Calculated properties

TiSi2O6 in C222, no. 21, under uniaxial strain of -2.4% in the [010] direction / PBE / lowest optical phonon at the zone centre (negative if imaginary): -55.88 cm⁻¹ / mean electronic relative permittivity: 2.756
Mo2N in I41/amd, -1.5% biaxial strain in the (001) plane / PBEsol / density of states within about 0.2 eV of the Fermi level: 0.659 states/eV per atom / energy relative to the unstrained cell: 10.16 meV/atom / mean in-plane stress, positive in tension: -9.461 GPa